First-principles data

Task: estimate the r²SCAN result for TiCoPd2 (space group P4/mmm).
Answer: g(EF) 0.46 per eV per atom

Q: What does r²SCAN+rVV10 give for Bi (space group Pnma)?
A: The g(EF) is 0.27 per eV per atom.

Task: estimate the r²SCAN result for Sc2NbCo2 (space group Immm).
Answer: g(EF) 0.69 per eV per atom

Q: What does r²SCAN give for Ti2NiPd9 (space group P4/mmm)?
A: The g(EF) is 0.54 per eV per atom.

Q: What does r²SCAN give for V5Ni4P4 (space group I4/m)?
A: The g(EF) is 0.58 per eV per atom.

Task: estimate the r²SCAN result for Ba10Ta10O21N9 (space group Pmmm).
Answer: g(EF) 0.070 per eV per atom

Q: What does r²SCAN give for ScPdZn3 (space group Pm-3m)?
A: The g(EF) is 0.51 per eV per atom.

Q: What does r²SCAN give for Sc5HfC4 (space group C2/m)?
A: The g(EF) is 0.19 per eV per atom.

Q: What does r²SCAN give for Ca3Mg5 (space group Cmmm)?
A: The g(EF) is 0.66 per eV per atom.

Q: What does r²SCAN give for DyPdGe (space group Imm2)?
A: The g(EF) is 0.36 per eV per atom.

Q: What does r²SCAN give for RhO(PO4) (space group C2/c)?
A: The g(EF) is 0.28 per eV per atom.

Q: What does r²SCAN give for YAu2Zn4 (space group P42/mnm)?
A: The g(EF) is 0.32 per eV per atom.

Task: estimate the r²SCAN result for Ba4Cu11Te8S2 (space group Pm).
Answer: g(EF) 0.21 per eV per atom

Task: estimate the r²SCAN result for Zr4Al11Si (space group Pmmm).
Answer: g(EF) 0.29 per eV per atom

Task: estimate the r²SCAN result for Ti2PdAl (space group Cmmm).
Answer: g(EF) 0.63 per eV per atom

Task: estimate the r²SCAN+rVV10 result for Pd2VTe6 (space group Pnnm).
Answer: g(EF) 0.41 per eV per atom